Calculated properties

amorphous In-Ga-Zn oxide (In:Ga:Zn = 10:1:1), O atom (bonded to 2 In and 1 Ga; 3.08 Å from the defect) at an O vacancy holding one H (charge -1; as H on metal; the missing O was bonded to 3 In; nearest metals Ga at 1.6 Å, In at 2.1 Å, In at 2.1 Å, In at 2.2 Å and In at 3.9 Å) by r²SCAN (remark: such values missed their lab check; a learned potential made the glass; it may ionize in a larger cell; metals trap two of the electrons, and in HSE06 such forms are almost never as stable as charge +1) => ¹⁷O quadrupolar coupling constant C_Q 5.45 MHz, quadrupolar asymmetry 0.64
CH3NC(CH3)NCH2(ads) → CH3NC(CH3)NCH(ads) + H(ads) on the Rh(111) surface by harmonic transition-state theory on r2SCAN+rVV10//rev-vdW-DF2 (remark: the same calculation in rev-vdW-DF2 missed its lab check on barriers; the slab's lower magnetic state isn't used) => log10 k_f(200 °C) in s⁻¹ 7.9, log10 k_f(300 °C) in s⁻¹ 8.8, log10 k_f(400 °C) in s⁻¹ 9.5, log10 of the reverse rate coefficient in s⁻¹ per surface site at 300 °C, for unit coverages of the reacting species 6.8, log10 of the reactive sticking coefficient at 300 °C 0.0
amorphous InGaZnO4 generated with a cooling rate of 270 K/ps, O atom (bonded to 1 Ga and 2 Zn; 3.68 Å from the defect) at interstitial H (charge -1; as H on metal; nearest metals Ga at 1.7 Å, Zn at 1.8 Å, Zn at 2.6 Å, In at 3.0 Å and Ga at 3.1 Å) by HSE06 on r2SCAN geometries (remark: such values missed their lab check; a learned potential made the glass; usually not the lowest form at this charge; the sign means little, as η is near 1) => ¹⁷O quadrupolar coupling constant C_Q 4.86 MHz
clean W(110) surface, MoCl5 adsorbed on a full inhibitor layer of iodoethane (bound by EtI → C2H4* + I* + ½ H2; 2.7 per nm²), surface cell area 1.48 nm² by r2SCAN+rVV10 (remark: it binds more strongly between the inhibitors; the adsorbed precursor is ionized, so this holds only at about one per cell) => shortest distance from the molecule's Cl to an inhibitor's H 2.50 angstrom, height of the precursor Mo atom above the topmost heavy atom of the undisturbed layer 2.7 angstrom, net charge of the adsorbed molecule by Bader charge analysis -0.84 e
SiO2(101) (α-cristobalite, 4.9 NH2 nm⁻²), N atom (in C9H24HfN3; bonded to 2 C and Hf; accepting an H bond from N) of the adsorbed product of the step N-H* + Hf(NEtMe)4 → N-Hf(NEtMe)3* + HNEtMe, θ = 0.61 nm⁻² by PBEsol ΔSCF on r2SCAN+rVV10 geometries (remark: its lab check passed, but had no case like this; one of several forms of this termination; the surface is metastable, as it has a lower form; the product may have lower forms) => N 1s binding energy (referenced to the vacuum level of the adsorbate-free surface, calibrated to one measured line) 402.22 eV
neutral S atom interacting with a neutral Tl atom in vacuum, lowest-energy state found, with respect to the isolated atoms by scalar-relativistic PBE0 (remark: not checked against measurements; lacks spin-orbit coupling, which matters here) => pair interaction energy at an interatomic distance of 1 Å 146.9 eV, pair interaction energy at an interatomic distance of 1.1 Å 94.40 eV, pair interaction energy at an interatomic distance of 1.2 Å 61.35 eV, pair interaction energy at an interatomic distance of 1.3 Å 39.73 eV, pair interaction energy at an interatomic distance of 1.4 Å 25.23 eV, pair interaction energy at an interatomic distance of 1.5 Å 15.40 eV
the 180° domain wall on (10-10) in wurtzite Al0.926Mg0.037Hf0.037N, the zigzag inversion boundary IDB*, one random arrangement of 216 sites by PBEsol on r2SCAN+rVV10 geometries (remark: not checked against measurements) => E_DW 226 mJ/m², average domain wall migration barrier per unit area for a one-step advance of a flat wall 442 mJ/m²
reaction MoO2(CH3C(O)CHC(CH2)O)(acac)* → MoO2(acac)* + CH3C(O)CHC(CH2)O* on Mo(321), acac: acetylacetonate by r2SCAN+rVV10//rev-vdW-DF2 (remark: the same calculation in rev-vdW-DF2 missed its lab check; the barrier may be far too high, as the path may not begin at the reactant's lowest pose; an earlier saddle may be higher) => activation energy (E_a) relative to the adsorbed reactant state 0.81 eV
wurtzite gallium mononitride in P6_3mc, O on the N site (ON), charge +1, C3v symmetry, local vibrational mode: the highest of 2, 2-fold degenerate, in a phonon gap by PBEsol at r2SCAN's lattice (remark: its lab check passed, but had no case like this) => harmonic frequency 417 cm^-1
gaseous SnMe3(NC4H8), name: trimethyl(pyrrolidino)tin by ωB97M-V//ωB97X-D3(BJ) => cation relaxation energy (E_relaxed − E_neutral geometry) -0.79 eV
Ta in Im-3m, Zr on Ta's site by RPBE + defect scattering theory (remark: spin-orbit coupling would change it) => residual resistivity increase per at.% of defects, dilute limit 0.966 μΩ cm per at.%
Br/Ag(100) with 12.0 Br atoms nm⁻² adsorbed on the originally clean surface, reaction Br(g) → Br(surface), 1.33 nm² supercell by rev-vdW-DF2//r2SCAN+rVV10 (remark: r2SCAN+rVV10 missed its lab check; a rebuilt layer, which a real surface needn't reach) => ΔE_r averaged over coverage from 0 to this value -2.46 eV